Calculated properties

Within DFT-r2SCAN, Hf2TcIr [Fm-3m] is found to have a net magnetic moment μ of 0.00 μB per atom.
SrCa2P2 [Pnma] was studied in r2SCAN+rVV10, where its net magnetic moment μ equals 0.00 μB per atom.
Hg8Cd15PdSe16S8 [P1] was studied in r2SCAN+rVV10, where its net magnetic moment μ equals 0.00 μB per atom.
MgAl2GeN4 [I-42m] was studied in DFT-HSE06, where its net magnetic moment μ equals 0.00 μB per atom.